Calculated properties

Formula & Space group & System & Method & Result \\
\hline
GaIn₂SeTe₂ & #5 & S at the Se position, site fraction 1/5 & HSE & substitution energy 0.16 eV \\
AgAuRhY & #47 & neutral Ag-on-Rh antisite defect, 32-atom supercell & HSE & density of states within about 0.4 eV of the Fermi level 0.346 states/eV per atom \\
MoN₃Y & #11 & - & HSE & computed band gap 2.27 eV \\
S₄SbV & #10 & - & r2SCAN+D3(BJ) & volume 21.0 Å³ per atom \\